First-principles data

When AlIn₂As₃ [C2] is calculated with optB88-vdW (remark: doubtful: it includes the strain energy of another functional's geometry), the enthalpy of formation is -0.33 eV per atom. When Cd-site In (In_Cd) in hexagonal lithium cadmium borate (1 in 6) is calculated with GGA-PBEsol, the computed maximum gap around the Fermi energy is 1.935 eV and the computed occupied-unoccupied gap is 0.000 eV. We ran HSE06 on SnInBr₃ [R-3] (remark: doubtful) and found that its effective mass of electrons is 0.67 m_e. When CoTi [Pnma] is calculated with SevenNet-l3i5 (machine-learned potential), the cell volume per atom is 13.3 Å³ per atom. When Co-site Cu (Cu_Co) (site 2 of 3) in Co₃FeY₂Si₄ [P-4m2] (1 in 12) is calculated with HSE06, the substitution energy E_sub is 0.86 eV. When a (0001) film of Pt2Cu (about 13 Å thick, with Ni for the outermost Pt) is calculated with PBEsol+DMFT, the largest persistent d-electron local moment in the paramagnet is 0.848 μ_B, the maximum equal-time d-shell moment is 1.048 μ_B and the quasiparticle mass enhancement is 7.504. We ran GGA-PBEsol on a neutral vacancy on the N sublattice (V_N) (next to 2 Hf and 4 Zr) in Zr₂Hf₂N₃ [P-1] (28-atom cell) and found that its density of states within about 0.4 eV of the Fermi energy is 0.393 states/eV per atom. We ran r²SCAN+D3(BJ)-ATM on the (001) surface of MoGaO3 [C2/c] (7.8 Å film) (remark: not the ground state; doubtful: it includes the strain energy of another functional's geometry) and found that its surface energy per unit area is 1.25 J/m2.